Calculated properties

Crystal	Symmetry	Method	Result
hexagonal Cu3Ag3Al2	P-62m	EAM (force field)	elastic stiffness coefficient c44 20.02 GPa; Poisson's ratio (Voigt–Reuss–Hill average) 0.411; longitudinal wave speed cL in a polycrystal 3.939 km/s; isotropic aggregate VS 1.530 km/s; Debye temperature derived from elastic moduli 206.7 K
tetragonal Cs2K2Mg4SbP3	I4mm	PET-OMat-S (machine-learned potential)	elastic stiffness coefficient c44 7.83 GPa; Poisson's ratio (Voigt–Reuss–Hill average) 0.240; longitudinal wave speed cL in a polycrystal 3.574 km/s; isotropic aggregate VS 2.091 km/s; Debye temperature derived from elastic moduli 221.9 K
tetragonal RbLiMgS2	I-4m2	MACE-MPA-0+D3(BJ) (machine-learned potential)	elastic stiffness coefficient c44 10.09 GPa; Poisson's ratio (Voigt–Reuss–Hill average) 0.230; longitudinal wave speed cL in a polycrystal 4.247 km/s; isotropic aggregate VS 2.514 km/s; Debye temperature derived from elastic moduli 292.2 K
rhombohedral FrKF2	R-3m	PET-MAD-S 1.6 (machine-learned potential)	elastic stiffness coefficient c44 12.22 GPa; Poisson's ratio (Voigt–Reuss–Hill average) 0.327; longitudinal wave speed cL in a polycrystal 2.865 km/s; isotropic aggregate VS 1.454 km/s; Debye temperature derived from elastic moduli 167.0 K
CsKIn2Pb2	P4mm	HSE06	elastic stiffness coefficient c44 4.87 GPa; Poisson's ratio (Voigt–Reuss–Hill average) 0.271; longitudinal wave speed cL in a polycrystal 1.983 km/s; isotropic aggregate VS 1.111 km/s; Debye temperature derived from elastic moduli 108.6 K
hexagonal TiRuGe	P6_3/mmc	PBEsol	elastic stiffness coefficient c44 21.52 GPa; intraband plasma frequency ωp (isotropic average) 5.449 eV; in-plane Drude plasma frequency 4.827 eV; ħω_p,c 6.516 eV; (ρλ)_avg over directions 8.754 10⁻¹⁶ Ω m²; ρλ perpendicular to the c-axis 11.43 10⁻¹⁶ Ω m²
Cd6STe5	P-3m1	PBEsol	elastic stiffness coefficient c44 30.23 GPa; Poisson's ratio (Voigt–Reuss–Hill average) 0.327; longitudinal wave speed cL in a polycrystal 3.542 km/s; isotropic aggregate VS 1.795 km/s; Debye temperature derived from elastic moduli 203.0 K
rhombohedral potassium peroxodicarbonate	R-3c	HISS	elastic stiffness coefficient c44 7.86 GPa; Poisson's ratio (Voigt–Reuss–Hill average) 0.351; longitudinal wave speed cL in a polycrystal 3.656 km/s; isotropic aggregate VS 1.750 km/s; Debye temperature derived from elastic moduli 224.1 K